First-principles data

At the TPSS level, NbPd2 (Immm) shows a mean density of states in a window of roughly ±0.4 eV centred on E$_F$ of 0.634 states/eV per atom. According to DFT-r2SCAN, AgPN$_2$ (I-42d, tetragonal) has a CBM effective mass of 0.48 mₑ. According to r2SCAN+D3(BJ), HfTiBr3Cl3 (P-31m) (2 + 2 superlattice) has a mean density of states in a window of roughly ±0.4 eV centred on E$_F$ of 0.396 states/eV per atom. At the rev-vdW-DF2 level, Hf$_4$S$_2$Se$_5$Te (P3m1, trigonal) shows an E$_{form}$ of -1.37 eV per atom. According to DFT-PBEsol, CoIrAl$_2$ (P4/mmm, tetragonal) (m/n superlattice, m = 2, n = 2) (remark: doubtful: the average over energy may be far from the value at the Fermi level itself, and can even change the other way) has a mean density of states in a window of roughly ±0.4 eV centred on E$_F$ of 0.330 states/eV per atom. At the DFT-r2SCAN level, Hg$_4$SeTe$_3$ (P3m1, trigonal) shows an E$_{form}$ of -0.19 eV per atom. At the DFT (LDA) level, Rh$_4$CuAl$_3$ (Pmmm, orthorhombic) (remark: doubtful: it includes the strain energy of another functional's geometry) shows an E$_{form}$ of -0.85 eV per atom. At the DFT-PBEsol level, HgZnS$_2$ (Cm, monoclinic) shows an E$_{form}$ of -0.48 eV per atom. According to DFT-r2SCAN, Sr$_4$CuAuBi$_2$ (P4/nmm, tetragonal) (m/n superlattice, m = 2, n = 2) has a harmonic mean of the directional hole effective masses of 0.123 mₑ. According to LDA (VWN), NbWFe2Co8 (P-4m2) (1 + 1 superlattice) has a net magnetization of 0.89 Bohr magnetons per atom. According to DFT-HSE06, ScNi$_4$Au (F-43m, cubic) has a mean density of states in a window of roughly ±0.4 eV centred on E$_F$ of 0.425 states/eV per atom. According to TM, TiCo$_2$Rh (P4/mmm, tetragonal) (remark: doubtful: it includes the strain energy of another functional's geometry) has an E$_{form}$ of -0.34 eV per atom.